crystal  symmetry  system  functional  remark  result
In4Au8Bi3Sb  Fmm2  -  r2SCAN meta-GGA  -  formation energy -0.14 eV per atom
Sc4AuGa3  P4/mmm, tetragonal  Pt incorporated on the Au sublattice, 1/4 substitution  DFT (PBEsol)  -  substitution energy -0.85 eV
LaCuCdAs2  P3m1, trigonal  Zn incorporated on the Cu sublattice, 1/6 substitution  r2SCAN-L  doubtful: it includes the strain energy of another functional's geometry  substitution energy 0.25 eV
RuRh5Pd2  I4/mmm, tetragonal  neutral Pd vacancy defect, 32-atom simulation cell  DFT (PBEsol)  -  density of states within about 0.4 eV of the Fermi level 1.296 states/eV per atom
L12 Ni3In  -  Mn incorporated on the Ni sublattice, 8.33% Mn-doped  r2SCAN meta-GGA  -  density of states within about 0.4 eV of the Fermi level 0.691 states/eV per atom; spin polarisation near the Fermi level -39.83 %; net spin moment of the cell 6.749 μB; largest spin moment on one atom 3.811 μB
Ba2AgAuAs2  P-6m2, hexagonal  (11-20) surface plane, film 6.8 angstroms in thickness  r2SCAN+SOC  -  electron affinity 3.48 eV
Ni3Fe4Cu  Cmmm, orthorhombic  -  PET-OMat-S (machine-learned potential)  -  shear modulus (Hill average) 78.66 GPa; Young's modulus (Hill average) 204.6 GPa; highest zone-centre vibration of the computed cell 279.8 cm⁻¹; energy of mixing from Ni3Cu5 and Ni3Fe5 in the Cmmm structure -12.37 meV/atom; Poisson's ratio (Hill average) 0.300; longitudinal speed of sound in a polycrystal 5.704 km/s
clinopyroxene CaZnGe2O6  -  (001) surface plane, film 7.9 angstroms in thickness  DFT (PBEsol)  -  calculated band gap 2.70 eV